Simulation summary

cubic Cs2SiH6 in Fm-3m, cubic by LDA -> elastic constant C44 11.16 GPa, Poisson's ratio (Hill average) 0.308, longitudinal speed of sound in a polycrystal 3.211 km/s, transverse speed of sound in a polycrystal 1.690 km/s, elastic Debye temperature 226.6 K
trigonal LaCuS2 in P3m1, trigonal, [0001]–[1-100] shear strain: +1.5% by PBEsol -> lowest optical phonon at the zone centre (negative if imaginary) 73.23 cm⁻¹
monoclinic Ca2SiO4 in C2/c, monoclinic by MACE-MPA-0 (machine-learned potential) -> energy relative to the Pnma structure 57.44 meV/atom
monoclinic CoAsO4 in C2/m, monoclinic by MACE-MPA-0+D3(BJ) (machine-learned potential) -> bulk modulus 76 GPa